Simulation summary

La3Au3As4 [C2/m]; r²SCAN; theoretical density 8.38 g/cm3; signed distance to the hull of all other phases (positive above) 6 meV/atom; cohesive energy 4.46 eV/atom; DOS at EF 0.14 per eV per atom
Ta4Os7Si6 [Im-3m]; GGA-PBE; formation energy from the elements -0.36 eV/atom
Si2O3Br2 [R3]; r²SCAN; V/N 21.4 Å^3/atom
cubic InOs2Lu [Fm-3m, no. 225]; r²SCAN; net spin moment 0.00 Bohr magnetons per atom
Cu2BH3S4 [Cm]; HSEsol; V/N 13.2 Å^3/atom
Na2Ta3W6H10 [I4/mmm]; r²SCAN; V/N 11.1 Å^3/atom
MoMn [Pm-3m]; GGA-PBE; formation energy from the elements 0.16 eV/atom
Na2CrSe2 [C2/m]; r²SCAN; V/N 24.5 Å^3/atom
cubic Al2RhLi [Fm-3m, no. 225]; r²SCAN; formation energy from the elements -0.74 eV/atom
tetragonal AuCuLi2Te2 [P-4m2, no. 115]; r²SCAN; formation energy from the elements -0.46 eV/atom
SrAg2As2 [I4/mmm]; r²SCAN; net spin moment 0.00 Bohr magnetons per atom
antifluorite Rb2O [Fm-3m]; GW (G0W0 from r2SCAN); calculated bandgap 3.11 eV